{"compound": "YAlO3 with the perovskite structure", "system": "stress-free, space group Pnma", "method": "r2SCAN+rVV10", "remark": "not checked against measurements", "avg. bond distance for Y [Å]": 2.368, "Y effective coordination number": 7.5, "avg. bond distance for Al [Å]": 1.902, "Al effective coordination number": 6}